formula  space group  functional  remark  density of states within about 0.4 eV of the Fermi energy [states/eV per atom]
Pd  Fm-3m  r2SCAN+rVV10  doubtful  1.567
CuIr3  Pm-3m  RPBE  -  1.363
B2 RhAl  Pm-3m  DFT (r2SCAN)  doubtful  0.268
Ba-Sr-Hg compound BaSr2Hg3  P-3m1  DFT (r2SCAN)  -  0.661